Task: estimate the PBEsol result for La₂PtNiB₂N₂ [P4̄m2, #115].
Answer: density of states within about 0.2 eV of the Fermi level 0.393 states/eV per atom, shear modulus (Hill average) 79.38 GPa, Young's modulus (Hill average) 206.9 GPa, elastic constant C11 252.1 GPa, elastic constant C12 147.1 GPa and elastic constant C13 119.5 GPa

Q: What does PBEsol give for V₅Sn intermetallic [Cmmm, #65]?
A: The density of states within about 0.2 eV of the Fermi level is 0.933 states/eV per atom, the shear modulus (Hill average) is 74.37 GPa, the Young's modulus (Hill average) is 196.3 GPa, the Poisson's ratio (Hill average) is 0.320, the longitudinal speed of sound in a polycrystal is 6.201 km/s and the transverse speed of sound in a polycrystal is 3.189 km/s.

Task: estimate the SG4 result for Na2HgTe2 [P21/m] (on the lattice of In2HgTe2).
Answer: density of states within about 0.2 eV of the Fermi level 0.588 states/eV per atom

Task: estimate the rSCAN result for TaAgCo2 [P4/mmm] (on the lattice of TaAgAl2).
Answer: density of states within about 0.2 eV of the Fermi level 0.916 states/eV per atom and mean Fermi velocity 3.942 10⁵ m/s

Task: estimate the HSE03 result for the potassium zinc fluoride K₃ZnF₆ [P1̄, #2] (remark: doubtful: a missing or small moment may come from starting with too little spin, or none).
Answer: density of states within about 0.2 eV of the Fermi level 0.624 states/eV per atom

Q: What does MS0 give for tantalum diphosphide [Immm, #71]?
A: The density of states within about 0.2 eV of the Fermi level is 0.100 states/eV per atom.

Q: What does HSEsol give for WNbMoAl intermetallic [P4mm, #99]?
A: The density of states within about 0.2 eV of the Fermi level is 0.548 states/eV per atom.

Q: What does r2SCAN+SOC give for TaIrTiAl intermetallic [F4̄3m, #216] (remark: not the ground state)?
A: The density of states within about 0.2 eV of the Fermi level is 0.218 states/eV per atom, the largest spin moment on one atom is 1.600 μB and the largest orbital moment on one atom, in size is 0.009 μB.

Task: estimate the HSE06 result for ZrMo₂CN₂ [I4mm, #107].
Answer: density of states within about 0.2 eV of the Fermi level 0.331 states/eV per atom

Q: What does WC give for CrB-type yttrium monosilicide (-1.5% uniaxial strain parallel to [010])?
A: The density of states within about 0.2 eV of the Fermi level is 0.519 states/eV per atom, the mean Fermi velocity is 4.407 10⁵ m/s, the energy relative to the unstrained cell is 3.215 meV/atom and the uniaxial stress, positive in tension is -3.214 GPa.

Task: estimate the WC result for PdPt₃Zn₄ intermetallic [P4/mmm, #123].
Answer: density of states within about 0.2 eV of the Fermi level 0.199 states/eV per atom

Q: What does HSE03+SOC give for CuAsS [Pmn2₁, #31]?
A: The density of states within about 0.2 eV of the Fermi level is 0.278 states/eV per atom.

Task: estimate the LDA result for PtAg5 [P-6m2].
Answer: density of states within about 0.2 eV of the Fermi level 0.319 states/eV per atom

Task: estimate the r2SCAN result for the magnesium iridium rhodium silicide Mg₃Ir₂RhSi₃ [P6̄2m, #189].
Answer: density of states within about 0.2 eV of the Fermi level 0.422 states/eV per atom

Task: estimate the HSE06 result for CaLaPdCu intermetallic [F4̄3m, #216].
Answer: density of states within about 0.2 eV of the Fermi level 0.498 states/eV per atom and mean Fermi velocity 6.340 10⁵ m/s

Task: estimate the optB88-vdW result for marcasite-type iridium pernitride.
Answer: density of states within about 0.2 eV of the Fermi level 0.397 states/eV per atom